Formula; Symmetry; Case; Theory; Result
NiMo3; No. 221; -; r2SCAN; "density of states within about 0.2 eV of the Fermi level 0.785 states/eV per atom; mean Fermi velocity 5.456 10⁵ m/s"
Re2SSe3; No. 156; fixed W2SSe3 cell; LDA; density of states within about 0.2 eV of the Fermi level 0.821 states/eV per atom